When electron-impact cracking of CHFI gas to CHI⁺ + F + 2e⁻ is calculated with B2GP-PLYP-D3(BJ)//ωB97X-D3(BJ) (remark: not checked against measurements), the thermochemical threshold at 0 K is 13.31 eV. When the CH₃⁺ + CHF₂ + 2e⁻ fragmentation channel of gas-phase CH₃CHF₂ under electron impact (parent molecule: 1,1-difluoroethane) is calculated with B2GP-PLYP-D3(BJ)//ωB97X-D3(BJ) (remark: this method's mean absolute error is over its lab check's limit), the thermochemical threshold at 0 K is 13.78 eV. We ran LAK on oxygen vacancy in TaN(001)/a-SiO₂/TaN(001) stack with 4.0 extra O atoms per nm² (in amorphous SiO₂, 3.9 Å from the outermost electrode layer at interface 2, site with 2 Si nearest neighbours, areal density 8.0×10¹³ cm⁻²) (remark: one site in one model; unstable Bader basins) and found that its number of electrons transferred from the defect to the electrode (Bader) is -0.01. We ran r²SCAN-D4/SMD//B3LYP-D4 on the acid-hydrolytic rupture of the Si–N linkage of Si(NHSiH₃)F₂-NHSiH₃ (a molecular model of silicon nitride) by H₃O⁺ in aqueous media (with 3 extra explicit water molecules and 1 M etchant, via an associative route) (remark: this method missed its lab check; in ωB97M-V/SMD it lies below a neighboring minimum, so is no barrier from that side) and found that its relative free energy of the second transition structure (H transfer) at 25 °C, with the sum of the isolated reactants set to zero is 11.4 kJ/mol. When an O atom (neighbours Ga at 1.86 Å (which has 4 O), Ga at 1.91 Å (4 O), Ga at 2.03 Å (5 O); 3.89 Å from the defect) at interstitial H (charge -1; as H on metal; nearest metals Ga at 1.6 Å, Ga at 1.9 Å, Ga at 2.8 Å, Ga at 2.9 Å and Ga at 2.9 Å) in a-Ga₂O₃ is calculated with DFT-r2SCAN (remark: not checked against measurements; a learned potential made the glass; usually not the lowest form at this charge; without the cell's charged background, about 0.2 eV higher per unit of positive charge; with the core hole its sign may differ), the initial-state O 1s binding energy relative to the average for oxygen in the defect-free film is -0.12 eV and the O 1s binding energy shift without final-state effects, relative to the same atom in the absence of the defect is -0.54 eV. When adsorbed Ru(PF₂)₂(PF₃) on Ru(0001) is calculated with r²SCAN+rVV10//rev-vdW-DF2 (remark: the same calculation in rev-vdW-DF2 missed its lab check; a ligand is bound by another atom than usual), the formation energy referenced to solid Ru and gas-phase HF, PH₃ and H₂ is -8.79 eV. When CH₃C(CH₂)NCCH adsorbed on the Co/Si-terminated CoSi(100) surface is calculated with RPBE//rev-vdW-DF2 (remark: the same calculation in rev-vdW-DF2 missed its lab check), the E_f [CH₄(g)/NH₃(g)/H₂(g) reference] is 7.36 eV. When gaseous TiF(NH3) (name: amminefluorotitanium) is calculated with ωB97M-V//ωB97X-D3(BJ) (remark: a ground state's spin is unsure), the Ti 4s weight in the hole orbital created by vertical ionization is 62 %, the Ti 3d weight in the hole orbital created by vertical ionization is 31 % and the root-mean-square radius of the orbital emptied on vertical ionisation is 2.0 Å. We ran HISS on interstitial O₂ in a-InGaZnO with In:Ga:Zn = 3:2:1 (void-adjacent site where it sits as triplet O₂ in charge state 0, neither O bonded to a metal, EF at the CBM, relative to O₂ gas) (remark: a learned potential made the glass; not checked against measurements, and a related check on crystals missed; without dispersion; one site in one model) and found that its formation energy at charge 0 is 1.40 eV, its formation energy at charge -1 is 0.50 eV and its formation energy at charge -2 is -0.36 eV. We ran DFT-PBEsol on perovskite CaTiO3 with 5 Zr for Ti in 8 formula units (one quasi-random cell, stress-free, space group P1, pseudocubic axes a ≤ b ≤ c) (remark: not checked against measurements; the cell is polar, so this may be a frozen ferroelectric's response; includes local shifts around the defects) and found that its formal-charge ionic polarization is 6.2 μC/cm². We ran r²SCAN-D4/SMD//B3LYP-D4 on the aqueous cleavage of the Si-O bond of Si(OSiH3)3-OH (a cluster model of SiO2) by H3PO4 (3 further explicit waters, etchant at 1 mol/L, associative path) (remark: this method missed its lab check) and found that its G(product complex) − G(separated reactants) at 25 °C is 5.9 kJ/mol. We ran ωB97M-V/SMD//B3LYP-D4 on the aqueous oxidation of the Si-Si bond of Si(SiH3)(OH)F-SiH3 (a cluster model of silicon) by HO2⁻ (3 further explicit waters, etchant at 1 mol/L, multistep oxidation) (remark: this method missed its lab check; the change with temperature is unreliable) and found that its Δ‡G at 80 °C (greatest increase from the reactants or any preceding local minimum) is 42.7 kJ/mol and its lg(k/s⁻¹) per bond from Eyring theory at 80 °C and c(etchant) = 1 mol/L is 6.5.